First-principles data

## PtHfS₂Se₂ in Cm, lattice parameters set to HfSnS₂Se₂ values
r2SCAN+rVV10 results
B0: 17 GPa

## rubidium thallium bromide (Rb₂TlBr₃) in Immm
DFT (r2SCAN) results
B0: 16 GPa